{"compound": "TiN(100) (clean surface)", "system": "reaction RuCp2 → C10H9Ru* + H* (by C-H scission, on the surface's metal atoms; RuCp2 = bis(cyclopentadienyl)ruthenium) at a full inhibitor layer of 3-hexyne (bound by hexyne → C6H9* + ½ H2; 2.8 per nm²), less one molecule per cell,, 1.78 nm² supercell, gas pressure 10 Pa", "method": "transition-state theory on optB88-vdW//r²SCAN+rVV10", "remark": "not checked against measurements; assumes that the H is carried off; with estimated vibrations", "log10 of the net rate per site in s⁻¹, ignoring competing reactions (150 °C)": -7.0, "log10 of the net rate per site in s⁻¹, ignoring competing reactions (250 °C)": -5.5, "log10 of the net rate per site in s⁻¹, ignoring competing reactions (350 °C)": -4.6}
{"compound": "reaction HI* + O* → OH* + I* on Al-terminated θ-CuAl2(001)", "method": "harmonic transition-state theory on RPBE//rev-vdW-DF2", "remark": "a lower minimum than the products' lies just after the saddle", "log10 of the backward rate constant in s⁻¹ (300 °C, per site at unit coverages)": 6.1}